DFT results

Cl substituting for Ni at the metastable form of the coincidence interface of NiAl(110) with N-terminated wurtzite AlN(000-1), substituting for Ni 1.4 Å from the interface plane, one solute atom per 0.93 nm², matched at 8:11 surface cells, rotated by 12.4°, AlN strained by 3.7% and -2.7% | r²SCAN (remark: not checked against measurements; an idealized interface, with no sites tried inside the AlN; the clean interface may be only metastable; the solute relaxes over 1 Å off that site) | solute segregation energy, referenced to a substitutional site in bulk NiAl (negative values favour segregation) -3.52 eV
CaAuGa (Pnma), r2SCAN-relaxed structure, b < a < c | PBEsol + Boltzmann transport with a constant relaxation time (remark: the same calculation in r2SCAN missed its lab check on Hall coefficients for a constant mean free path; the mean Hall coefficient's sign depends on the scattering that is assumed) | ordinary Hall coefficient for B ∥ a and ω$_{cτ}$ ≪ 1 at 295 K (R$_{H}$ < 0 for electrons) 3.90 ×10⁻¹⁰ m³/C | normal Hall coefficient at 295 K (low field along b, negative for n-type conduction) -3.49 ×10⁻¹⁰ m³/C | low-field ordinary Hall coefficient R$_{H}$ at 295 K for B ∥ c 0.592 ×10⁻¹⁰ m³/C | ordinary ⟨R$_{H}$⟩ (295 K, B → 0, orientation average) 0.334 ×10⁻¹⁰ m³/C
(2×2)-O_hcp/Ru(0001) at θ_O = 0.25, C atom (bonded to 3 H and C; one of 3 alike) of intact adsorbed tBuNH2, surface concentration Γ = 0.99 nm⁻² | RPBE ΔSCF on r²SCAN+rVV10 geometries (remark: its lab check passed, but had no case like this; the hole is probably overscreened in this small cell) | carbon 1s electron binding energy below the Fermi level after calibration against a single experimental peak 284.65 eV
a-SiO$_{2}$ between two TiN(001) contacts (1.7 extra O/nm²), Si atom (bonded to 3 O at 1.62 to 1.72 Å and 1 Si at 2.36 Å; 1.3 Å from the defect's centre; 3.5 Å into the amorphous SiO2 from the electrode's outer plane) at an O vacancy (3.8 Å into the amorphous SiO2 from the electrode's outer plane) in a stack | r²SCAN (remark: one small model of the interface) | Bader atomic charge Q$_{B}$(Si) in the electronic ground state 2.41 e | increase in electron population on the core-hole atom from states within about 1 eV of the Fermi energy 0.10
seventh intermediate in the aqueous cleavage of the Si-N bond of Si(NH2)3-NHSi(NH2)3 (a cluster model of silicon nitride) by HF with H3O⁺, 3 further explicit waters, etchant at 1 mol/L, its parts already together, associative path; at this point: adduct | ωB97M-V/SMD//B3LYP-D4 | WBI of the Si–N bond to the leaving group 0.44 | net atomic charge of the silicon centre from intrinsic atomic orbitals 1.78 e | IAO partial charge of the leaving nitrogen atom -0.93 e
Ge dangling bond back-bonded to three Ge atoms near the GeO$_{2}$/Ge(001) interface (model 2), 0.2 Å into the Ge from interface 2, total charge 0, reaction: Ge• + H2 → Ge-H + H | HISS + transition-state theory with a kT/h prefactor (remark: one path at one site in one model; the released atom ends up bonded, not free; not checked against measurements) | log10 of the forward rate constant (s⁻¹) from the ZPE-corrected barrier at 125 °C -2.4 | log10 of the forward rate constant (s⁻¹) from the ZPE-corrected barrier at 400 °C 4.1 | log10 of the ZPE-corrected reverse rate constant in s⁻¹ at 125 °C -2.3 | log10 of the ZPE-corrected reverse rate constant in s⁻¹ at 400 °C 4.2
low-density a-InGaZnO$_{4}$ model with ρ = 5.53 g·cm⁻³, O atom (neighbours Ga at 1.84 Å (which has 3 O), Zn at 1.94 Å (4 O), Zn at 1.95 Å (4 O), Zn at 2.36 Å (5 O); 3.33 Å from the defect) at an O vacancy (charge 0; the missing O was bonded to 2 Ga and 3 Zn; nearest metals Zn at 1.7 Å, Ga at 1.7 Å, Ga at 2.3 Å, Zn at 2.4 Å and Zn at 2.5 Å) | LAK on r²SCAN geometries (remark: such values missed their lab check; a learned potential made the glass) | electric quadrupole coupling constant C_Q of the O-17 nucleus 3.13 MHz | EFG asymmetry parameter η 0.69
ZnO constrained to the flat-layered hexagonal structure with Mg (25% of total cations) progressively filling consecutive cation layers stacked along [0001], unstrained Zn$_{36}$Mg$_{12}$O$_{48}$ supercell | r²SCAN+rVV10 (remark: not checked against measurements) | lattice parameter a 3.438 Å | lattice parameter c 4.346 Å
pristine (111) facet of Cu, ordered monolayer of the thiol C11H25NS (R-SH → RS* + ½ H2, R = 11-aminoundecyl), 3.64 molecules/nm², 1 per cell | rev-vdW-DF2 (remark: this kind of calculation missed its lab check; without the metal adatoms that real thiolates bind; such changes were mostly too negative) | work function shift relative to the uncoated surface -0.35 eV
one N atom replacing one O atom in amorphous In-Ga-Zn oxide (In:Ga:Zn atomic ratio 1:3:2), site-averaged value | DD-PBE0 (remark: a learned potential made the glass; not checked against measurements, and a related check on crystals missed) | reaction energy ΔE for V_O (charge 0) + ½N$_{2}$ → filled site (charge -1) with E$_{F}$ at the conduction band minimum (negative if favourable) -0.57 eV | reaction energy ΔE for V_O (charge +2) + ½N$_{2}$ → filled site (charge -1) with E$_{F}$ at the conduction band minimum (negative if favourable) -2.36 eV
amorphous HfO$_{2}$ surface with an OH density of 6.7 nm⁻², reaction C3H9Si* + H2O → C3H10OSi + H* at a full inhibitor layer of (dimethylamino)trimethylsilane (bound by SiMe3(NMe2) + H* → SiC3H9* + C2H7N; 2.5 per nm²), 1.19 nm² surface unit cell | r²SCAN+rVV10 (remark: this method missed its lab check on layers' densities and losses; a higher saddle may lie on the way; one patch of a glass that a learned potential made) | activation barrier from the adsorbed state 1.83 eV | energy of the transition state with respect to the separated reactants 0.81 eV
YAg$_{2}$ (I4/mmm), cell and coordinates from the r²SCAN meta-GGA | LAK + Boltzmann transport with a constant mean free path (remark: the same calculation in r2SCAN missed its lab check) | ordinary Hall coefficient for B ∥ a and ω$_{cτ}$ ≪ 1 at 295 K (R$_{H}$ < 0 for electrons) -2.44 ×10⁻¹⁰ m³/C | low-field ordinary Hall coefficient R$_{H}$ at 295 K for B ∥ c 3.26 ×10⁻¹⁰ m³/C | ordinary ⟨R$_{H}$⟩ (295 K, B → 0, orientation average) -0.537 ×10⁻¹⁰ m³/C
one nitrogen atom introduced into the amorphous Ta$_{2}$N structure, mean over cells, at the highest saddle of the easiest endless path | r²SCAN (remark: a learned potential made the glass) | distance from N to the nearest host atom 1.99 Å | coordination number of N 4
amorphous SiO$_{2}$ surface with an OH density of 4.1 nm⁻², reaction O-[C4H12NSi]* + TiCl4 → O-TiCl3* + [C4H12NSi]Cl at a full inhibitor layer of bis(dimethylamino)dimethylsilane (bound by SiMe2(NMe2)2 + H* → SiC4H12N* + C2H7N; 2.1 per nm²), less one molecule per cell,, 1.45 nm² slab cell, gas phase at 10 Pa | transition-state theory on HSE06-D3(BJ)//r²SCAN+rVV10 (remark: not checked against measurements; one patch of a glass that a learned potential made; the reference layer relaxed to a lower form; the slab has a lower form; with estimated vibrations) | log10(k/s⁻¹) from the adsorbed state at 250 °C -5.1
Be–Pd pair (neutral atoms, isolated), lowest-lying state found, measured from the free-atom dissociation limit | scalar-relativistic ωB97M-V (remark: not checked against measurements) | interatomic potential energy U(r) at r = 1.5 Å 0.075 eV | interatomic potential energy U(r) at r = 1.6 Å -0.989 eV
Cu at the grain boundary of a Σ3 (110) twist bicrystal of bcc Mo, on Mo sites, solute coverage 1.19 atoms/nm² | LAK + Landauer transport (remark: the same calculation in r2SCAN missed its lab check on pure metals' clean boundaries; may not be converged) | additional specific resistance due to the solute 0.064 fΩ m² | specific resistance 0.855 fΩ m² | average probability of electron reflection 48.7 % | Landauer conductance per unit area 0.5700 ×10¹⁵ S/m²